{"formula": "LiYAl2", "sg": "P4/mmm", "xc": "DFT-r2SCAN", "magnetic moment [μB/atom]": 0.00}
{"formula": "Be3K2SiAs4", "sg": "C222", "xc": "DFT-r2SCAN", "magnetic moment [μB/atom]": 0.00}
{"formula": "orthorhombic PdSe2", "sg": "Pbca", "xc": "r2SCAN+rVV10", "magnetic moment [μB/atom]": 0.00}
{"formula": "RbSb3O4Cl2", "sg": "Amm2", "xc": "DFT-r2SCAN", "magnetic moment [μB/atom]": 0.00}
{"formula": "AlBePdLi", "sg": "F-43m", "xc": "DFT-PBE", "magnetic moment [μB/atom]": 0.00}
{"formula": "Li2ThC3N6", "sg": "R32", "xc": "DFT-PBEsol", "magnetic moment [μB/atom]": 0.00}
{"formula": "TiBi2O5", "sg": "Cmc2_1", "xc": "DFT-r2SCAN", "magnetic moment [μB/atom]": 0.00}
{"formula": "CaTiSi2O7·3H2O", "sg": "P1", "xc": "DFT-r2SCAN", "magnetic moment [μB/atom]": 0.00}